Calculated properties

| Crystal | Case | Method | D(E) averaged from about 0.2 eV below to about 0.2 eV above EF [states/eV per atom] |
|---|---|---|---|
| tetragonal cerium dicarbide(110) surface | 15.7 Å thick film | HSE06 | 0.612 |